{"compound": "Ba2MgAlTe5", "space_group": "Cmc21", "method": "r²SCAN+rVV10", "(ρλ)_max (worst transport axis) [×10⁻¹⁶ Ω m²]": 129}
{"compound": "low-temperature phase MnBi", "space_group": "P63/mmc", "method": "r²SCAN", "ε2 at 3 eV excluding the intraband (Drude) term": 10, "ε2 at 5 eV excluding the intraband (Drude) term": 8.1}
{"compound": "C8H12Br2Se", "space_group": "C2/c", "method": "r²SCAN", "r2SCAN band gap before spin-orbit correction [eV]": 2.73}
{"compound": "Sc3InS6", "space_group": "R3", "method": "r²SCAN", "conduction-band effective mass [m₀]": 0.91}
{"compound": "Fe2OCl2", "space_group": "Fddd", "method": "r²SCAN+U", "Fe–O nearest-neighbor distance [Å]": 2.01, "Fe–Cl nearest-neighbor distance [Å]": 2.51}
{"compound": "ScPaTi2O8", "space_group": "I-4", "method": "r²SCAN", "conduction-band effective mass [m₀]": 10.00}
{"compound": "Rb4AmF10", "space_group": "C2/m", "method": "r²SCAN", "Nv at room temperature [per cm³]": 1.5e+21, "energy offset ΔE to the next same-spin valence band [eV]": 0.48, "depth of the opposite-spin valence-band top below the VBM [eV]": 0.60}
{"compound": "RbSeH·H2O", "space_group": "Cmc21", "method": "HSE06", "calculated energy gap [eV]": 4.1}
{"compound": "akimotoite (MgSiO3)", "space_group": "R-3", "method": "r²SCAN", "average Bader charge of Mg [e]": 1.76, "average Bader charge of Si [e]": 3.32, "average Bader charge of O [e]": -1.69}
{"compound": "La2Pd2Zn3", "space_group": "C2/m", "method": "r²SCAN", "magnitude of CQ(Pd) [MHz]": 225, "highest NQR transition frequency for Pd [MHz]": 65.3}
{"compound": "U2NpN6", "space_group": "C2/m", "method": "r²SCAN", "electron effective mass mn* (density of states) [m₀]": 3.1, "Nc at room temperature [per cm³]": 1.4e+20, "energy offset of the next same-spin conduction band [eV]": 0.11, "spin splitting between the conduction band edges [eV]": 0.37, "hole effective mass [m₀]": 2.2, "valence-band density-of-states effective mass [m₀]": 2.0}
{"compound": "LaMg2Sn2", "space_group": "I4/mmm", "method": "r²SCAN", "magnitude of CQ(Mg) [MHz]": 0.518, "highest NQR transition frequency for Mg [MHz]": 0.155, "principal EFG component Vzz at the Sn site [×10²¹ V/m²]": 15.9, "EFG asymmetry parameter η at the Sn site": 0.00}